MgTiN2 [R-3m] (anion: N) was studied in DFT-r2SCAN, where its ΔE_hydrolysis (to NH3) equals -1.71 eV per H₂O.